Calculated properties

At the r2SCAN+rVV10//rev-vdW-DF2 level, CH₃ loss from Si(CH₃)₂(OC(CH₃)(CHC(CH₃)(O)))* to give Si(CH₃)(OC(CH₃)(CHC(CH₃)(O)))* and CH₃* on Mo(110) (remark: the same calculation in rev-vdW-DF2 missed its lab check) shows an activation barrier relative to the adsorbed reactant of 0.46 eV.
According to r2SCAN, an O atom (bonded to 2 In, 1 Ga and 1 Zn; 3.86 Å from the defect) at an O vacancy holding two H (charge 0; as two H on metals; the missing O was bonded to 1 In, 1 Ga and 2 Zn; nearest metals In at 1.9 Å, Ga at 2.0 Å, Zn at 2.1 Å, Zn at 2.2 Å and Zn at 3.6 Å) in amorphous In-Ga-Zn-O (In:Ga:Zn = 2:1:1) (remark: not checked against measurements; a learned potential made the glass; with the core hole its sign may differ) has a ΔE_B(O 1s, initial state) with respect to the pristine-film O average of 0.53 eV and a defect-induced initial-state shift in the O 1s binding energy of the same atom of -0.01 eV.
According to ωB97M-V/SMD//B3LYP-D4 with 12 explicit outer waters, aqueous [Ce(C2O4)(H2O)6]²⁺ (square antiprismatic, singlet, ligand bound by 2 carboxyl O; ligand, in any protonation state: oxalate) has a total charge on the outer waters from IAO population analysis of 0.66 e.
At the harmonic transition-state theory on r2SCAN+rVV10//rev-vdW-DF2 level, the reaction Al(acac)(CH3)2* → Al(CH3)2* + acac* on Al-terminated θ-CuAl2(001) (acac: acetylacetonate) (remark: the same calculation in rev-vdW-DF2 missed its lab check on barriers) shows a log10(k_f/s⁻¹) at 200 °C of 4.5, a log10(k_f/s⁻¹) at 300 °C of 6.0, a log10(k_f/s⁻¹) at 400 °C of 7.0 and a log10 of the reaction probability per gas-surface collision at 300 °C of 0.0.
At the DD-PBE0 level, the Cl_O defect in a-In-Zn-O (In/Zn = 1/1) (O site with d(O–Zn) = 1.93 Å and d(O–In) = 2.11, 2.13, 2.62 Å in the defect-free cell, ε_F at CBM, μ = ½E(Cl₂) and ½E(O₂)) (remark: a learned potential made the glass; not checked against measurements; one site in one model; includes a lasting rearrangement of the glass) shows an E_f (q = +1) of 0.93 eV.
According to r2SCAN-D4//ωB97X-D3(BJ), gaseous FeBr (name: iron monobromide) (remark: not checked against measurements; a ground state's spin is unsure) has a vertical ionization energy of 7.98 eV, an adiabatic ionization energy of 7.83 eV, a vertical EA of 1.72 eV and an electron affinity E(optimized neutral) − E(optimized anion) of 1.73 eV.
According to DD-PBE0, interstitial O in amorphous In-Ga-Zn oxide (In:Ga:Zn = 5:1:3) (at a site where it rests at charge 0 as a peroxide ion, with O bonded to Ga at 1.87 Å, In at 2.20 Å, and O bonded to Zn at 1.98 Å, Zn at 2.07 Å) (remark: a learned potential made the glass; not checked against measurements, and a related check on crystals missed; a single hole may be bound too weakly; one site in one model) has a (0/-) CTL below the CBM of 0.55 eV, a (-/2-) CTL below the CBM of 1.12 eV, a (0/-) CTL above the VBM of 2.33 eV and a (-/2-) CTL above the VBM of 1.75 eV.
At the RPBE//rev-vdW-DF2 level, the formation of Mo(NH₂)F₄* and H* from Mo(NH₃)F₄* on the Mo/N-terminated β-Mo₂N(001) slab (remark: this method puts whole depositions too far uphill) shows an energy change of the surface reaction, each species adsorbed on its own of -0.28 eV.
According to r2SCAN on HSE06 geometries, Cl(N) in AlN (charge -1, spin 1/2, about Cs symmetry, nucleus: Al with 4 N at 1.87 to 1.90 Å, 5.22 Å from the atom with the most spin, mean of 2 alike) (remark: the isotropic part lacks core polarization) has a ²⁷Al Fermi contact coupling A_iso of 11.9 MHz and a ²⁷Al anisotropic hyperfine constant b (A∥ = a + 2b) of 0.53 MHz.
At the r2SCAN+rVV10 level, (Zn, Nb) co-doped layered hexagonal GaN with 4.17% Zn and 2.08% Nb on the cation sites, layers held flat (fully relaxed, single Ga₄₅Zn₂NbN₄₈ SQS) shows a unit-cell volume per cation site of 22.36 Å^3 and an axial ratio of 1.427.
According to RPBE, an O vacancy defect near the interface of an amorphous SiO₂ film with a β-Ga₂O₃(2̄01) substrate (1.0 Å into the β-Ga2O3 from interface 1, total charge 0, reaction: the O vacancy + H2 → 2 H on its cations) (remark: one path at one site in one model; not checked against measurements) has a forward activation energy of 1.79 eV, a reverse barrier of 1.49 eV and a ΔE_rxn of 0.30 eV.
At the r2SCAN-D4/SMD//B3LYP-D4 level, Si–O bond hydrolysis of Si(OCH₂CH₃)₃-OCH₂CH₃ in water (neat H₂O, associative path, 3 added explicit H₂O) (remark: this method missed its lab check) shows a ΔG(separated reactants → reactant complex) at 25 °C of 10.3 kJ/mol, a Gibbs free energy of the first transition state (Si-O bond formation and 3 H transfers) relative to the separated reactants at 25 °C of 84.6 kJ/mol, a free energy of intermediate 1 (adduct) at 25 °C with respect to the separated reactants of 50.7 kJ/mol, a ΔG(IM2) relative to isolated reactants (adduct, T = 25 °C) of 87.2 kJ/mol and a Gibbs free energy change from the separated reactants to the product complex at 25 °C of -1.8 kJ/mol.
At the PBE0-D3(BJ) on r2SCAN+rVV10 geometries level, the reaction Si-O + H2O → Si-OH + H-O of one molecule with one Si-O bond in amorphous SiO2 (at one 1.61 Å bond picked for a low transition state, with the attacked Si bonded to 4 O, and the leaving O to 2 Si at an angle of 132° to the bond) (remark: the same calculation in r2SCAN+rVV10 missed its lab check on reaction energies; a learned potential made the glass) shows a Δ_rE relative to the infinitely separated molecule and glass, negative if exoergic of -0.36 eV.
At the rev-vdW-DF2 level, the step H₂O* + Cl* → HCl* + OH* on the Al-terminated γ-TiAl(110) surface (remark: this method missed its lab check; a lower minimum lies just before the saddle) shows a transition-state energy relative to the separately adsorbed reactants of 0.50 eV.
According to r2SCAN+rVV10//rev-vdW-DF2, surface decomposition of Al(CH₃)₃F* to Al(CH₃)₃* + F* on the Al termination of Al₃Ti(110) (remark: this method puts whole depositions too far uphill) has an energy change of the surface reaction, each species adsorbed on its own of -0.02 eV.
According to BEEF-vdW on rescaled rev-vdW-DF2 geometries, O in place of one Al atom 2.4 Å below the Al(111) surface (O relaxes off the site) (remark: the same calculation in rev-vdW-DF2 missed its lab check on pure metals; metastable, as the impurity lies lower away from the site) has an E_sub (O from H₂O(g) − H₂(g), Al to Al(s)) of -0.59 eV and a segregation energy ΔE_seg referenced to a like site 4.7 Å beneath the surface (negative values favour this site) of -0.19 eV.